{"formula": "Sn(100) [I4₁/amd] on top of DyNiSb(110) [F4̄3m]", "xc": "r²SCAN+rVV10 with HSE06 band edges", "remark": "this method failed a lab check: a barrier's change between two metals on one substrate; 4f levels left out", "barrier height ΦBn [eV]": 0.32, "barrier height ΦBp [eV]": 0.11}
{"formula": "Ni(111) on LaOBr(001) (matlockite structure)", "xc": "r²SCAN+rVV10 with HSE06 band edges", "barrier height ΦBn [eV]": 1.35}
{"formula": "Ni₃Sb/Si(100)", "xc": "r²SCAN with HSE06 band edges", "remark": "this method failed its lab check", "barrier height ΦBn [eV]": 0.53, "barrier height ΦBp [eV]": 0.59}
{"formula": "AlGaAs₂(100) [P4̄m2] [zincblende (110)] deposited on Cu₂ZnSiTe₄(001) [I4̄2m]", "xc": "r²SCAN+rVV10", "work of separation per unit area [J/m2]": 0.51, "smallest cross-interface atomic separation [angstrom]": 2.33, "interface dipole potential [eV]": 0.04}
{"formula": "La on amorphous HfSiO4", "xc": "r²SCAN with HSE06 band edges", "remark": "a learned potential made the glass; doubtful", "barrier height ΦBp [eV]": 5.052}
{"formula": "HfO₂(011) [Pbca] deposited on Pt(111) [Fm3̄m]", "xc": "r²SCAN+rVV10", "remark": "this method missed its lab check", "ion-clamped dielectric constant of the film perpendicular to its plane": 4.80}
{"formula": "Ni₃Sb/ZnO(101̄0)", "xc": "r²SCAN with HSE06 band edges", "remark": "this method failed its lab check", "barrier height ΦBn [eV]": 0.11, "barrier height ΦBp [eV]": 2.39}
{"formula": "BAs(111)B [F4̄3m] deposited on PdF₄(110) [Fdd2]", "xc": "r²SCAN+rVV10 with HSE06 band edges", "valence band step from PdF₄ to BAs [eV]": 1.77, "conduction band step from PdF₄ to BAs [eV]": 0.57}
{"formula": "Pm-3m YMg(100) on Fm-3m MnS(100)", "xc": "r²SCAN+rVV10", "remark": "this method failed a lab check: work of separation", "work of separation per unit area [J/m2]": 1.94}
{"formula": "V₃Sn/CdZnTe₂(110)", "xc": "r2SCAN meta-GGA", "specific interfacial energy [J/m2]": 1.16}
{"formula": "BiTi on amorphous SiO2", "xc": "r²SCAN with HSE06 band edges", "remark": "a learned potential made the glass; doubtful", "barrier height ΦBp [eV]": 4.971}
{"formula": "Co(0001) [P6₃/mmc] deposited on RbNdSe₂(0001) [R3̄m]", "xc": "r²SCAN+rVV10", "smallest cross-interface atomic separation [angstrom]": 3.31, "interface dipole potential [eV]": 2.85}
{"formula": "R3m GeTe(11-20) on Pnma SrZrO3(010)", "xc": "r²SCAN+rVV10 with HSE06 band edges", "valence band step from SrZrO₃ to GeTe [eV]": 3.27, "conduction band step from SrZrO₃ to GeTe [eV]": -1.33}
{"formula": "R-3m Bi2GeTe4(0001) on P21/m PbTi3O7(001)", "xc": "r²SCAN+rVV10 with HSE06 band edges", "valence band step from PbTi₃O₇ to Bi₂GeTe₄ [eV]": 1.79}
{"formula": "LaCuO₃(011̄2) [R3̄c] deposited on CaSnO₃(101̄4) [R3̄]", "xc": "r²SCAN+rVV10", "smallest cross-interface atomic separation [angstrom]": 2.10, "interface dipole potential [eV]": -2.17}
{"formula": "monolayer SnO on W(111)", "xc": "r²SCAN+rVV10 with HSE06 band edges", "remark": "the sheet didn't stay whole; this method failed a lab check: a barrier's change between two contacts, against spectra", "barrier height ΦBn [eV]": 1.839, "barrier height ΦBp [eV]": 2.15}
{"formula": "Sr₀.₆Ta₀.₄O₁.₆/monolayer MoS₂ interface", "xc": "dielectric-dependent PBE0", "remark": "a learned potential made the glass; this method failed its lab check", "theoretical dielectric film band gap (Eg) [eV]": 6.162}
{"formula": "Cu(111)/B₂O₃(011̄1) interface", "xc": "r²SCAN+rVV10 with HSE06 band edges", "barrier height ΦBn [eV]": 3.01}
{"formula": "MgAu(100) [Pm3̄m] deposited on AgTcO₄(001) [I4₁/a]", "xc": "r²SCAN+rVV10", "remark": "this method failed a lab check: work of separation", "work of separation per unit area [J/m2]": 2.37}
{"formula": "NiPt/SiO₂ stack", "xc": "r²SCAN with HSE06 band edges", "remark": "a learned potential made the glass; doubtful", "barrier height ΦBp [eV]": 4.49}
{"formula": "ZrAg/diamond(110)", "xc": "r²SCAN with HSE06 band edges", "remark": "this method failed its lab check", "barrier height ΦBn [eV]": 4.26, "barrier height ΦBp [eV]": 1.04}
{"formula": "P impurity on the Si site at the interface between C54-phase TiSi₂(311) and Si(111)", "case": "1.3×10¹⁴ atoms/cm²", "xc": "HSE06 hybrid DFT", "remark": "the contact is strongly strained; an idealized interface; the same calculation in r2SCAN failed its lab check", "ΔE vs. main interface site (Si site, Si interior) [eV]": 1.05, "energy at the substitutional site in the third Si atomic layer relative to the main interface site [eV]": 0.59, "substitutional site energy on the Si site in the first atomic layer of C54-TiSi₂, relative to the main interface site [eV]": 0.00, "substitutional impurity energy on the Si site in bulk C54-TiSi₂, relative to the main interface site [eV]": 0.23}
{"formula": "Ca₂In/6H-SiC(0001)", "xc": "r²SCAN with HSE06 band edges", "remark": "this method failed its lab check", "barrier height ΦBn [eV]": 0.84, "barrier height ΦBp [eV]": 2.07}
{"formula": "Ti₂AlC(0001) [P6₃/mmc] on top of KErTe₂(101̄4) [R3̄m]", "xc": "r²SCAN+rVV10 with HSE06 band edges", "remark": "this method failed a lab check: a barrier's change between two metals on one substrate; 4f levels left out", "barrier height ΦBn [eV]": 0.22, "barrier height ΦBp [eV]": 1.43}